Computed values

Q: What does HSE06 give for an O vacancy with added H near the interface of Al2O3 on GaN(0001) (1.1 Å into the amorphous Al2O3 from interface 1, the Ga face, (0001), of GaN against Al2O3) (remark: one site in one model; this method missed its lab check)?
A: The isotropic Ga-69 hyperfine coupling of the atom with the most spin (charge state 0) is 3082.7 MHz.

Task: estimate the HSE06 result for a vacant oxygen site near the boundary between amorphous SiO₂ and the (2̄01) face of β-phase Ga₂O₃ (6.1 Å into the β-Ga2O3 from interface 2, at a site bonded to 4 Ga) (remark: one site in one model; this method missed its lab check).
Answer: isotropic Ga-69 hyperfine coupling of the atom with the most spin (charge state +1) 2719.9 MHz

Task: estimate the HSE06 result for nitrogen vacancy near the Al₂O₃/Al₀.₂₅Ga₀.₇₅N(0001) interface (0.9 Å into the Al0.25Ga0.75N from interface 2, the N face, (000-1), of Al0.25Ga0.75N against Al2O3, at a site bonded to 1 Al + 3 Ga) (remark: one site in one model; this method missed its lab check).
Answer: isotropic Ga-69 hyperfine coupling of the atom with the most spin (charge state 0) 1944.0 MHz

Q: What does HSE06 give for V_As near the Al₀.₂₅Ga₀.₇₅As/GaAs(001) interface, with the Al₀.₂₅Ga₀.₇₅As pseudomorphic (3.5 Å into the GaAs from interface 1, at a site bonded to 4 Ga) (remark: one site in one model; the defect moves or rebonds away from this site; this method missed its lab check)?
A: The isotropic Ga-69 hyperfine coupling of the atom with the most spin (charge state -2) is -153.0 MHz.

Task: estimate the HSE06 result for a gallium dangling bond bonded to three N with Ge substituted for the gallium atom, near the interface of SiO₂ on the polar faces of GaN (0.6 Å into the GaN from interface 1, the Ga face, (0001), of GaN against SiO2) (remark: one site in one model; this method missed its lab check).
Answer: isotropic Ga-69 hyperfine coupling of the atom with the most spin (charge state -1) 3494.9 MHz